DFT results

interstitial H near the interface of Si3N4 on the polar faces of Al0.25Ga0.75N (0.1 Å into the amorphous Si3N4 from interface 2, the N face, (000-1), of Al0.25Ga0.75N against Si3N4, bonded to 1 N at charge +1, bonded to 1 Si at charge -1) was studied in HSE06 hybrid DFT (remark: one site in one model; this method missed its lab check), where its +1/-1 CTL relative to the Al0.25Ga0.75N VBM equals 3.18 eV, its depth of the (+1/-1) level below the Al0.25Ga0.75N conduction band minimum equals 0.54 eV, its (+1/-1) charge transition level above the VBM of amorphous Si3N4 equals 2.68 eV and its trap depth below the conduction band of amorphous Si3N4, +1/-1 transition equals 1.76 eV.
a Ga vacancy near the interface of SiO2 on the polar faces of Al0.25Ga0.75N (5.8 Å into the Al0.25Ga0.75N from interface 1, the metal face, (0001), of Al0.25Ga0.75N against SiO2, at a site bonded to 4 N) was studied in HSE06 hybrid DFT (remark: one site in one model; not converged with the cell's size; an unsure charge correction; this method missed its lab check), where its -1/-2 CTL relative to the Al0.25Ga0.75N VBM equals 1.70 eV, its depth of the (-1/-2) level below the Al0.25Ga0.75N conduction band minimum equals 2.02 eV, its (-1/-2) charge transition level above the VBM of amorphous SiO2 equals 2.59 eV, its trap depth below the conduction band of amorphous SiO2, -1/-2 transition equals 4.88 eV, its -2/-3 CTL relative to the Al0.25Ga0.75N VBM equals 2.15 eV and its depth of the (-2/-3) level below the Al0.25Ga0.75N conduction band minimum equals 1.57 eV.
Within TASK, interstitial O near the interface of Al2O3 on Al0.25Ga0.75N(0001) (0.9 Å into the amorphous Al2O3 from interface 1, the Ga face, (0001), of Al0.25Ga0.75N against Al2O3, bonded to 3 Al at charge +1, bonded to 3 Al at charge -2) (remark: one site in one model; a metastable level in HSE06; the defect moves or rebonds away from this site; the same calculation in HSE06 missed its lab check) is found to have a 0/-1 CTL relative to the Al0.25Ga0.75N VBM of 1.10 eV.